Calculated properties

formula & symmetry & system & method & calculated widest gap near the Fermi level [eV] & calculated gap between filled and empty levels [eV] \\
\hline
CaPb2Te3 & P-3m1 & neutral He interstitial, 24-atom cell & B3PW91 & 1.964 & 1.964 \\